Calculations on CoRu3Si8 (Pmmm) with DFT-PBE yield a calculated band gap of 0.00 eV.
With DFT-PBE, we obtain for InGaO3 (R-3) (+2% biaxial strain in the (0001) plane, other dimensions held) an energy relative to the unstrained cell of 12.07 meV/atom and a mean in-plane stress, positive in tension of 7.981 GPa.
With PW91, we obtain for VTaGe2 (Pmm2) a density of states within about 0.2 eV of the Fermi level of 0.560 states/eV per atom and a mean Fermi velocity of 4.134 10⁵ m/s.
Calculations on TaRe (Cmmm) (+1% uniaxial strain along [010]) with DFT (LDA) yield a lattice constant a of 3.135 Å, a lattice constant b of 4.554 Å, a lattice constant c of 4.389 Å, a density of 19.46 g/cm³, a mean distance to the nearest neighbour of 2.697 Å and a shortest distance from Ta to its first shell of neighbours of 2.697 Å.
Measurements on ZrO2 (tetragonal, P42/nmc) find a smallest direct gap of 5.87 eV (film, nanostructure, 5 nm layers in Al2O3 nanolaminate, Al2O3 absorption subtracted, optical transmission and reflection). Calculations on tetragonal ZrO2 with GW (G0W0 from PBE) yield a calculated smallest direct gap of 5.631 eV.
With HSE06@PBE, we obtain for KAlZr2O6 (P4/mmm) a calculated smallest direct gap of 1.725 eV.
With rev-vdW-DF2, we obtain for Ti3S4Se2 (P-3m1) (remark: doubtful: it includes the strain energy of another functional's geometry) an energy of formation of -1.41 eV per atom.
Calculations on ordered Ga0.875Al0.125N (P-4m2) with DFT-PBEsol yield a static permittivity of 10.2.
With DFT (LDA), we obtain for ordered GeS0.25Se0.75 (Pm) (+3.6% biaxial strain in the (001) plane) a mean electron mass of 0.26 electron masses.
With DFT-PBE, we obtain for CoSe (Cmcm) (+2% biaxial strain in the (001) plane, other dimensions held) a mean distance to the nearest neighbour of 2.497 Å, a shortest distance from Se to its first shell of neighbours of 2.497 Å and a longest distance from Se to its first shell of neighbours of 2.511 Å.
Calculations on ordered Ge0.25Si0.75 (P-4m2) (+1.5% biaxial strain in the (100) plane) with DFT-PBEsol yield a volume of 21.2 Å³ per atom.
Calculations on ordered BaZr0.5Ti0.5O3 (Fm-3m) with WC (remark: doubtful: it includes the strain energy of another functional's geometry) yield an energy relative to the P4/mmm structure of -12.19 meV/atom.
With DFT-r2SCAN, we obtain for RuCrO4 (Pc) a largest spin moment on one atom of 2.740 μB.
Calculations on NbWS2Se2 (P3m1) with PBE+D3(BJ) yield a density of 7.191 g/cm³, a mean distance to the nearest neighbour of 2.479 Å, a lattice constant a of 3.286 Å, a lattice constant c of 12.31 Å and a mean distance from the Nb site to its 6 nearest neighbours of 2.515 Å.
With PBE+D3(BJ), we obtain for TiMoS2Se2 (P-6m2) an energy of formation of -0.99 eV per atom.
With SevenNet-l3i5 (machine-learned potential), we obtain for ordered AlP0.5As0.5 (R3m) a volume of 22.0 Å³ per atom.